Simulation summary

Sc2MgMnC [P4/mmm] | r2SCAN | permittivity at 633 nm (ε1) 2.2 | permittivity at 633 nm (ε2) 19
Zn3Pd2La [P6/mmm] | r2SCAN | permittivity at 633 nm (ε1) -8.6 | permittivity at 633 nm (ε2) 7.8
Al4MgY5 [P4/mmm] | r2SCAN | permittivity at 633 nm (ε1) -3.2 | permittivity at 633 nm (ε2) 28
Al2Pd3NiZr2 [P3m1] | r2SCAN | permittivity at 633 nm (ε1) 9.5 | permittivity at 633 nm (ε2) 12
PtIr2Rh2 [P-3m1] | r2SCAN | permittivity at 633 nm (ε1) -26 | permittivity at 633 nm (ε2) 35
Au5AgMg2 [Pbam] | r2SCAN | permittivity at 633 nm (ε1) -13 | permittivity at 633 nm (ε2) 7.1
ZnAuRuSc [Pmmm] | r2SCAN | permittivity at 633 nm (ε1) -3.4 | permittivity at 633 nm (ε2) 25
Ni2TiZr2 [Immm] | r2SCAN | permittivity at 633 nm (ε1) -9.0 | permittivity at 633 nm (ε2) 22
Au6Cu [P4/mmm] | r2SCAN | permittivity at 633 nm (ε1) -10 | permittivity at 633 nm (ε2) 9.4
Zn2PtSr2 [C2/m] | r2SCAN | permittivity at 633 nm (ε1) -3.3 | permittivity at 633 nm (ε2) 11
PdNiYGe2 [I-4m2] | r2SCAN | permittivity at 633 nm (ε1) 0.00 | permittivity at 633 nm (ε2) 9.7
Sn2Pt9Pd [P4/mmm] | r2SCAN | permittivity at 633 nm (ε1) -8.4 | permittivity at 633 nm (ε2) 28
ScBaF6 [R-3m] | r2SCAN | permittivity at 633 nm (ε1) 1.4 | permittivity at 633 nm (ε2) 0.10
Zn10ZrMg [Pmmm] | r2SCAN | permittivity at 633 nm (ε1) 2.1 | permittivity at 633 nm (ε2) 28
Zn3PtLa3 [Imm2] | r2SCAN | permittivity at 633 nm (ε1) -7.5 | permittivity at 633 nm (ε2) 14
Bi2MnSr [I4/mmm] | r2SCAN+rVV10 | permittivity at 633 nm (ε1) 5.1 | permittivity at 633 nm (ε2) 8.1
Al2Ir2Ca [P4/mbm] | r2SCAN | permittivity at 633 nm (ε1) -2.6 | permittivity at 633 nm (ε2) 15
Mn2Te3 [P63/mcm] | r2SCAN | permittivity at 633 nm (ε1) -1.0 | permittivity at 633 nm (ε2) 8.7
ThAu2Ge2 [I4/mmm] | r2SCAN | permittivity at 633 nm (ε1) 3.1 | permittivity at 633 nm (ε2) 23
Zn3CuBa [Cmcm] | r2SCAN | permittivity at 633 nm (ε1) -9.3 | permittivity at 633 nm (ε2) 18
PtNiCo2N [P4/mmm] | r2SCAN | permittivity at 633 nm (ε1) -2.0 | permittivity at 633 nm (ε2) 25
Rh3AuGa2 [P4/mmm] | r2SCAN | permittivity at 633 nm (ε1) 0.23 | permittivity at 633 nm (ε2) 19
Pt2Ge3 [P21/m] | r2SCAN | permittivity at 633 nm (ε1) -1.1 | permittivity at 633 nm (ε2) 21
In3Pd4Y [P4/mmm] | r2SCAN | permittivity at 633 nm (ε1) -2.3 | permittivity at 633 nm (ε2) 9.3